{"compound": "amorphous In-Ga oxide (In:Ga = 1:5)", "system": "Ga atom (bonded to 4 O at 1.85 to 1.89 Å) (the 2nd highest in coupling of 3 such), defect-free, quenched sample 7", "method": "r2SCAN meta-GGA", "remark": "such values missed their lab check; a learned potential made the glass", "⁷¹Ga C_Q [MHz]": 17.1, "quadrupolar asymmetry": 0.68}
{"compound": "gaseous NiO", "system": "name: nickel monoxide", "method": "binary-encounter-Bethe (BEB) theory on Hartree-Fock orbitals with an ωB97M-V threshold", "remark": "not checked against measurements; its ionization threshold is unsure", "total EI cross section (70 eV) [Å²]": 5.37, "total EI cross section (100 eV) [Å²]": 5.41, "total EI cross section (200 eV) [Å²]": 4.71, "total EI cross section (500 eV) [Å²]": 3.10, "total EI cross section (1000 eV) [Å²]": 2.00}